{"formula": "cubic AlBiO₃", "xc": "r2SCAN meta-GGA", "remark": "doubtful: it includes the strain energy of another functional's geometry", "formation enthalpy [eV atom⁻¹]": -2.25}
{"formula": "ZrW2TiSi4", "sg": "Pmm2", "xc": "DFT (PBEsol)", "formation enthalpy [eV atom⁻¹]": -0.28}